Calculated properties

r2SCAN+rVV10 on rev-vdW-DF2 geometries predicts that an ordered monolayer of the thiol C11H22S (R-SH → RS* + ½ H2, R = undec-10-enyl) on clean tungsten (110) surface (4.72 molecules/nm², 1 per cell) (remark: this kind of calculation missed its lab check; such changes were mostly too negative) has a Φ_coated − Φ_uncoated of -2.00 eV.
BEEF-vdW on rev-vdW-DF2 geometries gives an ordered monolayer of the sulfonic acid C18H38O3S (R-SO3H → RSO3* + H*, R = octadecyl, H* on a surface anion) on bare anatase TiO2(101) (3.45 molecules per nm², 2 per cell) (remark: this kind of calculation missed its lab check; such changes were mostly too negative) a surface-dipole contribution to the work function change on coating (vacuum-level step, no band bending) of -0.30 eV.
BEEF-vdW on rev-vdW-DF2 geometries gives an ordered monolayer of the phosphonic acid C12H11O3P (R-PO(OH)2 → RPO3H* + ½ H2, R = biphenyl-4-yl) on clean copper (111) surface (3.64 molecules/nm², 1 per cell) (remark: this kind of calculation missed its lab check; such changes were mostly too negative) a Φ_coated − Φ_uncoated of -0.85 eV.
rev-vdW-DF2 gives an ordered monolayer of the amine C8H19N (R-NH2 → RNH2*, R = octyl) on clean (100) facet of TiN (3.74 molecules/nm², 1 per cell) (remark: this kind of calculation missed its lab check; such changes were mostly too negative) a Φ_coated − Φ_uncoated of -1.58 eV.
r2SCAN+rVV10 on rev-vdW-DF2 geometries predicts that an ordered monolayer of the alkyne C14H26 (R-C≡CH → RCC* + ½ H2, R = dodecyl) on clean ruthenium (0001) surface (4.54 molecules/nm², 2 per cell) (remark: this kind of calculation missed its lab check; such changes were mostly too negative) has a Φ_coated − Φ_uncoated of -1.42 eV.
BEEF-vdW on rev-vdW-DF2 geometries predicts that an ordered monolayer of the phosphonic acid C6H6F9O3P (R-PO(OH)2 → RPO3H* + H*, R = 1H,1H,2H,2H-perfluorohexyl, H* on a surface anion) on bare monoclinic HfO2(-111) substrate (3.44 molecules/nm², 3 per cell) (remark: this kind of calculation missed its lab check; such changes were mostly too negative) has a surface-dipole contribution to the work function change on coating (vacuum-level step, no band bending) of 0.18 eV.
BEEF-vdW on rev-vdW-DF2 geometries gives an ordered monolayer of the thiol C12H10S (R-SH → RS* + ½ H2, R = biphenyl-4-yl) on clean molybdenum (110) surface (4.09 molecules/nm², 2 per cell) (remark: this kind of calculation missed its lab check; such changes were mostly too negative) a Φ_coated − Φ_uncoated of -1.39 eV.
rev-vdW-DF2 predicts that an ordered monolayer of the amine C18H39N (R-NH2 → RNH2*, R = octadecyl) on bare α-Al2O3(0001) (3.41 molecules per nm², 2 per cell) (remark: this kind of calculation missed its lab check; such changes were mostly too negative) has a surface-dipole contribution to the work function change on coating (vacuum-level step, no band bending) of -2.07 eV.
BEEF-vdW on rev-vdW-DF2 geometries gives an ordered monolayer of the sulfonic acid C8H18O3S (R-SO3H → RSO3* + H*, R = octyl, H* on a surface anion) on bare Cu2O(111) (4.84 molecules per nm², 3 per cell) (remark: this kind of calculation missed its lab check; such changes were mostly too negative; a non-stoichiometric surface may be more stable; not every molecule is bonded to the surface; protons moved, so the layer isn't quite the equation's product; includes a rearrangement of the surface) a surface-dipole contribution to the work function change on coating (vacuum-level step, no band bending) of -0.51 eV.
optB88-vdW on rev-vdW-DF2 geometries gives an ordered monolayer of the sulfonic acid C4H10O3S (R-SO3H → RSO3* + H*, R = butyl, H* on a surface anion) on bare monoclinic WO3(001) substrate (1.84 molecules/nm², 1 per cell) (remark: this kind of calculation missed its lab check; such changes were mostly too negative; protons moved, so the layer isn't quite the equation's product) a surface-dipole contribution to the work function change on coating (vacuum-level step, no band bending) of -0.88 eV.